Crystal; Symmetry; Theory; Remark; Mixing energy relative to HfV₂C₂ and HfTa₂C₂ in the Immm structure [meV atom⁻¹]
Hf₂Ta₃VC₄; C2, No. 5; WC; doubtful: it includes the strain energy of another functional's geometry; 16.68
HfTaVC₂; C2, No. 5; DFT-LDA; doubtful: it includes the strain energy of another functional's geometry; 41.13